When the reaction O-H* + HfCl4 → O-HfCl3* + HCl at a full inhibitor layer of acetic acid (bound by AcOH + OH* → C2H3O2* + H2O; 3.4 per nm²), less one molecule per cell, on amorphous SiO2 surface with an OH density of 4.1 nm⁻² (slab cell with a surface area of 1.45 nm²) is calculated with optB88-vdW//r²SCAN+rVV10 (remark: not checked against measurements; one patch of a glass that a learned potential made; the slab has a lower form), the transition-state energy referenced to the reactants at infinite separation is -0.50 eV, the ETS − EIS, with the adsorbed state as initial state (IS) is 0.75 eV, the increase in TS energy caused by the inhibitor, relative to the uninhibited surface, each at its best site is 0.19 eV, the reaction energy from the separated reactants to the adsorbed products is -0.81 eV and the overall energy change of reaction from isolated reactants to isolated products is -0.49 eV. We ran ωB97M-V//r²SCAN+rVV10 on the reaction O-H* + Ru(tmm)(CO)3 → O-Ru(CO)3(tmm·H)* (Ru(tmm)(CO)3 = tricarbonyl(trimethylenemethane)ruthenium) at a full inhibitor layer of (dimethylamino)trimethylsilane (bound by SiMe3(NMe2) + H* → SiC3H9* + C2H7N; 2.0 per nm²), less one molecule per cell, on β-Si3N4(0001) with 6.0 OH/nm² and 6.0 NH/nm² (slab cell with a surface area of 1.50 nm²) (remark: not checked against measurements; the slab has a lower form) and found that its transition-state energy referenced to the reactants at infinite separation is 0.72 eV, its ETS − EIS, with the adsorbed state as initial state (IS) is 1.49 eV, its increase in TS energy caused by the inhibitor, relative to the uninhibited surface, each at its best site is -0.11 eV and its reaction energy from the separated reactants to the adsorbed products is -0.68 eV. We ran rev-vdW-DF2//r²SCAN+rVV10 on the reaction Ru(EtCp)2 → C14H17Ru* + H* (by C-H scission; Ru(EtCp)2 = bis(ethylcyclopentadienyl)ruthenium) at a full inhibitor layer of 2,2,6,6-tetramethyl-3,5-heptanedione (enol) (bound by Hthd → C11H19O2* + ½ H2; 1.9 per nm²), less one molecule per cell, on bare ruthenium(0001) (slab cell with a surface area of 1.57 nm²) (remark: not checked against measurements; the inhibitors move aside, over an unknown barrier) and found that its transition-state energy referenced to the reactants at infinite separation is -0.12 eV, its ETS − EIS, with the adsorbed state as initial state (IS) is 0.82 eV, its increase in TS energy caused by the inhibitor, relative to the uninhibited surface, each at its best site is 1.71 eV and its reaction energy from the separated reactants to the adsorbed products is -0.85 eV.